Computed values

Q: What does HSE06 give for the O–H complex (O_N–H_i) in w-aluminum nitride (μ_tot(q = +2) = 0 μB, μ_tot(q = +1) = 1 μB, q = +2 in a metastable atomic configuration) (remark: one charge is never the lowest (negative U); the pair isn't bound at some charges; such values missed their lab check)?
A: The relaxation energy (charge +2, from the geometry of charge +1) is 3.62 eV.

Q: What does r2SCAN+rVV10 on r2SCAN geometries give for an extra Co atom in amorphous Ge2As3Se5 (Fermi level at mid-gap) (remark: not checked against measurements; a learned potential made the glass; the guest binds to a flaw of the glass in some cells)?
A: The most stable charge state is 1 e.

Q: What does BEEF-vdW on rev-vdW-DF2 geometries give for an ordered monolayer of the phosphonic acid C12H24F3O3P (R-PO(OH)2 → RPO3H* + ½ H2, R = 12,12,12-trifluorododecyl) on bare (111)-oriented nickel surface (Γ = 3.85 molecules nm⁻², 1/cell) (remark: not checked against measurements; uncertain by about 0.2 μB)?
A: The change in the ferromagnetic slab's spin moment on coating is 0.2 μB per molecule.

Q: What does DD-RSH-CAM give for Ni in an interstitial position (Ni_i) in ZrSiO4 (zirconium orthosilicate) [I4_1/amd] (remark: a lower state may be missing; this method missed its lab check on levels)?
A: The emission width at 300 K (hole capture at charge +1) is 0.80 eV.

Task: estimate the optB88-vdW//rev-vdW-DF2 result for the reaction Ru(CH2CHCHCH2)(PhEt)(g) + 6 N2H4(g) → Ru(s) + 12 HCN(g) + 14 H2(g) (PhEt: ethylbenzene) (remark: this method missed its lab check, putting depositions too far uphill).
Answer: electronic reaction energy 12.84 eV, reaction free energy with each gas at 1 bar (200 °C) -3.76 eV, reaction free energy with each gas at 1 bar (300 °C) -6.42 eV and reaction free energy with each gas at 1 bar (400 °C) -9.12 eV

Q: What does PBEsol on HSE06 geometries give for the vacancy–H complex (Va_O–H_i) in A-type lanthana (charge -3, spin 1, on the O site with 4 La at a mean 2.39 Å, about C3v symmetry) (remark: not fully relaxed)?
A: The net spin on all the H atoms is 0.04 electrons, the net spin on all the La atoms is 1.18 electrons and the net spin on all the O atoms is 0.77 electrons.

Q: What does PBE0-D3(BJ)/SMD//B3LYP-D4 give for the breaking of the Si-N bond by H2F3⁻(aq) in SiN_x modeled as the cluster Si(NHSiH3)2(NH2)-NH2 (explicit solvation by 3 further H2O, 1 mol dm⁻³ etchant, by an associative mechanism) (remark: this method missed its lab check; another path, with a much lower barrier, may be taken instead; a deeper minimum may come first, from which it would be higher; ωB97M-V's Si-N barriers are far below those from measured etch rates)?
A: The Gibbs energy barrier at 25 °C (largest rise from the reactants or any minimum reached first) is 25.5 kJ/mol and the log10 of the Eyring rate per bond in s⁻¹ (25 °C, 1 mol/L of etchant) is 8.3.

Task: estimate the DD-PBE0 on HSE06 geometries result for the Al–Al complex (Al_Si–Al_Si) in Si2N2O (disilicon dinitride oxide) [Cmc2_1] (charge +1, spin 3/2, about C1 symmetry, nucleus: Si with 1 O at 1.61 Å and 3 N at 1.71 to 1.74 Å, 1.74 Å from the atom with the most spin, mean of 2 alike).
Answer: net spin on the atom (in its Voronoi cell) -0.002 electrons

Task: estimate the r2SCAN-D4/SMD//B3LYP-D4 result for the Si-Si bond scission of the silicon model cluster SiH3-SiH3 by F⁻ in water (explicit solvation by 4 further H2O, 1 mol dm⁻³ etchant, by an associative mechanism) (remark: this method missed its lab check).
Answer: Gibbs energy of the reactant complex relative to the separated reactants (25 °C) 26.6 kJ/mol, Gibbs energy of the first transition state relative to the separated reactants (Si-F forms, 25 °C) 63.2 kJ/mol, Gibbs energy of the first intermediate relative to the separated reactants (adduct, 25 °C) 50.3 kJ/mol, Gibbs energy of the second intermediate relative to the separated reactants (with the bond broken and a new group on the center, 25 °C) 83.8 kJ/mol, Gibbs energy of the third intermediate relative to the separated reactants (with the bond broken and a new group on the center, 25 °C) 80.6 kJ/mol and Gibbs energy of the fourth transition state relative to the separated reactants (H transfer, 25 °C) 75.2 kJ/mol

Task: estimate the HSE06 result for the S–vacancy complex (S_O–Va_Si) in α-quartz silicon dioxide (most stable geometry for each charge state) (remark: depends on the cell's size; not checked against measurements).
Answer: change in formation energy at a hydrostatic volume change of -1.5% (charge 0) -72 meV, change in formation energy at a hydrostatic volume change of +1.5% (charge 0) 85 meV, change in formation energy at -2% biaxial strain in the (001) plane (charge 0) 7 meV, change in formation energy at -1% strain under uniaxial stress along [100] in the most favourable orientation (charge 0) -48 meV and change in formation energy at +1% strain under uniaxial stress along [100] in the most favourable orientation (charge 0) -81 meV

Q: What does r2SCAN on HSE06 geometries give for the Au–Cr complex (Au_Si–Cr_i) in silicon-I (0 charge state, S = 3/2, near-C3v symmetry) (remark: may be spin-contaminated; sensitive to the k-mesh)?
A: The net spin on all the Au atoms is -0.18 electrons, the net spin on all the Cr atoms is 3.41 electrons and the net spin on all the Si atoms is -0.22 electrons.

Task: estimate the DD-PBE0 on HSE06 geometries result for Ta incorporated on the Al sublattice (Ta_Al) in sapphire (aluminum oxide) (charge -1, spin 3/2, about C3 symmetry, nucleus: O with 3 Al at 1.81 to 1.99 Å and 1 Ta at 2.16 Å, 2.16 Å from the atom with the most spin, mean of 3 alike).
Answer: isotropic ¹⁷O hyperfine coupling a -1.49 MHz, axial ¹⁷O hyperfine coupling b (A∥ = a + 2b) 1.49 MHz, quadrupole coupling eQVzz/h of ¹⁷O 2.47 MHz and net spin on the atom (in its Voronoi cell) 0.091 electrons

Task: estimate the HSE06-D3(BJ)//r2SCAN+rVV10 result for the reaction N-H* + InMe3 → N-InMe2* + CH4 (first ligand exchange) on amorphous Si3N4 with 4.3 NH2 and 4.3 NH per nm² (cell area 1.16 nm²) (remark: not checked against measurements; one patch of a glass that a learned potential made).
Answer: adsorption energy before reaction (negative if bound) -1.40 eV and reaction energy (from the separated reactants to the separated products, at the best site found) -1.83 eV

Q: What does DD-PBE0 on HSE06 geometries give for Y on Zr's site next to Y on Zr's site in HfZrO4 [Pc] (polar orthorhombic phase, Hf and Zr in alternate (001) planes, charge -1, spin 1/2, about C1 symmetry, nucleus: O with 2 Hf at 2.09 to 2.12 Å and 1 Zr at 2.22 Å, 2.71 Å from the atom with the most spin) (remark: this charge is never the stable one)?
A: The isotropic ¹⁷O hyperfine coupling a is -8.06 MHz, the axial ¹⁷O hyperfine coupling b (A∥ = a + 2b) is -9.66 MHz, the quadrupole coupling eQVzz/h of ¹⁷O is 0.84 MHz and the net spin on the atom (in its Voronoi cell) is 0.055 electrons.

Q: What does CCSD(T)//ωB97X-D3(BJ) give for the gas-phase dissociative electron attachment e⁻ + AlCl(NMe2)2 → AlCl(NMe2)⁻ + NMe2 (remark: not checked against measurements)?
A: The thermochemical threshold energy at 0 K is 2.19 eV.

Q: What does HSE06 (partly with r2SCAN force constants) + T-matrix and Boltzmann transport give for Ag incorporated on the Ge sublattice (Ag_Ge) in zincblende Ge0.5Si0.5 (modeled as ordered, q = -1 defects at 1E20/cm³, 300 K, single-mode relaxation-time approximation, no phonon scattering by electrons or holes) (remark: the same calculation in r2SCAN missed its lab check on dopants that give free carriers; rough, as its electronic state depends on the k-points; the real, disordered material conducts heat much less well; the force constants are rough)?
A: The phonon frequency (below which 50% of the heat is carried) is 1.3 THz and the phonon mean free path (below which 50% of the heat is carried) is 220 nm.

Task: estimate the r²SCAN result for a Zn atom (bonded to 5 O; 2.86 Å from the defect) at an O vacancy with one H 2.7 Å away (charge -1; as H on metal; the missing O was bonded to 1 In and 2 Zn; the metals nearest to the vacant site are Zn at 1.2 Å, Zn at 1.8 Å, In at 2.3 Å, Ga at 2.9 Å and Ga at 2.9 Å) in non-crystalline InGaZnO4 (remark: such values missed their lab check; a learned potential made the glass; metals trap two of the electrons, and in HSE06 such forms are almost never as stable as charge +1).
Answer: quadrupole coupling C_Q of ⁶⁷Zn -14.1 MHz and field-gradient asymmetry η 0.80

Task: estimate the r2SCAN-D4//ωB97X-D3(BJ) result for the gas-phase ligand exchange WOF4 + BCl3 → WOClF3 + BCl2F (remark: not checked against measurements).
Answer: transition-state enthalpy at 298 K (relative to the separated reactants, singlet path, step 1 of 2) 2.7 kJ/mol

Q: What does RPBE-D3//r2SCAN+rVV10 give for SiH3(NMe2) adsorbed on Ge(111), with one H on each top Ge atom (molecular adsorption, coverage 0.80 nm⁻²) (remark: not checked against measurements)?
A: The adsorption energy (negative if bound) is -0.30 eV.

Q: What does r2SCAN on PBEsol geometries give for randomly distributed substitutional Ti on Al sites in Al (aluminum) [Fm-3m] (5.8 defects per 100 lattice sites)?
A: The rough share of the projected density of states at the Fermi level (on Al) is 55 % and the rough share of the projected density of states at the Fermi level (on Ti) is 45 %.

Q: What does LC-ωPBE-D3(BJ)/SMD//B3LYP-D4 give for the reaction Ge(GeH3)(OH)2-GeH3 + H2O (Ge-Ge cleavage, aqueous, Ge cluster model) (associative pathway in pure water, 4 extra explicit H2O) (remark: this method missed its lab check; the change with temperature is unreliable; ωB97M-V's barriers for Ge and SiGe are far above those from measured etch rates)?
A: The log10 of the Eyring rate per bond in s⁻¹ (80 °C, in pure water) is -11.3 and the log10 of the Eyring rate per bond in s⁻¹ (160 °C, in pure water) is -8.8.

Q: What does HSE06 on r2SCAN geometries give for MgZnO2 (Pmc21) with Ga on 12.5% of the Zn sites (2.6×10²¹ cm⁻³) (ordered alloy, periodic array of neutral dopants, at the undoped r2SCAN lattice, no spin-orbit coupling) (remark: this method missed its lab check)?
A: The optical effective mass along a (undoped host with as many electrons in rigid bands) is 0.567 m_e, the optical effective mass along b (undoped host with as many electrons in rigid bands) is 0.584 m_e and the optical effective mass along c (undoped host with as many electrons in rigid bands) is 0.574 m_e.

Task: estimate the r2SCAN+rVV10 result for a shorted TiN/KNbO3/TiN ferroelectric capacitor (tetragonal P4mm film, all layers (001)-oriented) (17 cation planes thick, ending in KO, rock-salt TiN strained to fit the film, started as one domain, polarity named as it started, planes counted from the interface that the polarization points away from) (remark: not checked against measurements; the electrode is strained by up to 6.0%; the film split into two opposed domains, so its polarization and field are only means).
Answer: mean cation Bader charge in cation plane 13 0.83 e, mean cation Bader charge in cation plane 14 2.81 e, mean cation Bader charge in cation plane 15 0.83 e, mean cation Bader charge in cation plane 16 2.77 e and mean cation Bader charge in cation plane 17 0.80 e

Task: estimate the HSE06 result for Ru in an interstitial position (Ru_i) in 4H-silicon carbide [P6_3mc] (4H polytype, charge -1, spin 1/2, about C1 symmetry, nucleus: Ru with 4 C at 2.00 to 2.17 Å and 6 Si at 2.16 to 2.48 Å, part of the defect and with the most spin).
Answer: net spin on the atom (in its Voronoi cell) 0.350 electrons, net s spin on the atom (in its PAW sphere) 0.001 electrons, net p spin on the atom (in its PAW sphere) 0.009 electrons and net d spin on the atom (in its PAW sphere) 0.322 electrons